| compound | system | theory | remark | segregation energy from its most stable site in bulk W (negative if bound) (most stable site) [eV] |
|---|---|---|---|---|
| chlorine at the Σ11 [1-10](113) symmetrical tilt grain boundary in body-centered cubic tungsten | 1.0 solute atoms per nm² | GGA-PBEsol | the same calculation in r2SCAN missed its lab check | -2.87 |